Calculated properties

* ilmenite-type zinc metasilicate: SevenNet-0 (machine-learned potential) energy of formation -2.2 eV/atom; vs experiment: ZnSiO3 (phase not stated): formation enthalpy -1260 kJ/mol, or -2.612 eV/atom (298 K)
* ordered Zn0.875Cd0.125S0.5Se0.375Te0.125 [Pm, No. 6]: Stillinger-Weber (force field) bulk modulus 80 GPa
* ordered Mg0.6Zn0.4O [C2/m, No. 12], copper atom occupying a zinc lattice site, 1 in 6: HSE computed gap between filled and empty levels 2.725 eV, net spin moment of the cell 1 μB, largest spin moment on one atom 0.758 μB
* ThRu2Ge2 [I4/mmm, No. 139]: r²SCAN density of states within about 0.4 eV of the Fermi level 0.442 states/eV per atom